Calculated properties

transition-state theory on r2SCAN+rVV10 predicts that the reaction Ru(chd)(CO)3 → C9H7O3Ru* + H* (by C-H scission; Ru(chd)(CO)3 = tricarbonyl(1,3-cyclohexadiene)ruthenium) at a full inhibitor layer of butanal (bound by butanal → C4H7O* + ½ H2; 3.8 per nm²), less one molecule per cell, on clean Ru(0001) surface (1.57 nm² surface unit cell, gas-phase pressure of 10 Pa) (remark: not checked against measurements; an unconfirmed saddle; the inhibitors move aside, over an unknown barrier; with estimated vibrations) has an Arrhenius activation energy for reaction from the adsorbed state (250 °C) of 0.45 eV, a log10 of the prefactor of the reaction from the adsorbed state in s⁻¹ at 250 °C of 13.1, a log10 k_fwd (k_fwd in s⁻¹, adsorbed reactant) at 250 °C of 8.8, a log10 of the reverse rate constant in s⁻¹ at 250 °C of -0.5 and a log10 of the reactive sticking probability at 250 °C of -4.7.